Computed values

orthorhombic CsK2Fe8Te8 in #71 was studied in r2SCAN, where its mass per unit volume equals 5.07 g/cm3, its E_hull (compound itself excluded from the hull) equals 38 meV per atom, its cohesive energy Ec equals 3.46 eV per atom and its D(EF) equals 0.33 per eV per atom.
Within r²SCAN+rVV10, triclinic Cu2In2SnS5 in #1 is found to have a mass per unit volume of 4.80 g/cm3, an E_hull (compound itself excluded from the hull) of 32 meV per atom and a cohesive energy Ec of 3.82 eV per atom.
Within r²SCAN+rVV10, rhombohedral Cs2KNi3RhTe6 in #166 is found to have a mass per unit volume of 5.69 g/cm3 and a cohesive energy Ec of 3.50 eV per atom.
hexagonal Cu3In in #194 was studied in LDA, where its mass per unit volume equals 9.67 g/cm3, its E_hull (compound itself excluded from the hull) equals 18 meV per atom and its D(EF) equals 0.32 per eV per atom.
Within r²SCAN+U, Ba4SrFeSb2O12 in R-3m is found to have a mass per unit volume of 6.31 g/cm3 and a D(EF) of 0.347 per eV per atom.
3R-molybdenum sulfide selenide in #160 was studied in vdW-DF-cx, where its mass per unit volume equals 6.14 g/cm3 and its E_hull (compound itself excluded from the hull) equals 4 meV per atom.
Within r2SCAN, Bi2O2Te in C2/m is found to have a mass per unit volume of 8.40 g/cm3, an E_hull (compound itself excluded from the hull) of 77 meV per atom and a cohesive energy Ec of 3.38 eV per atom.
BaLaTi2O5N in P1 was studied in r2SCAN, where its mass per unit volume equals 6.14 g/cm3, its E_hull (compound itself excluded from the hull) equals 6 meV per atom and its cohesive energy Ec equals 6.62 eV per atom.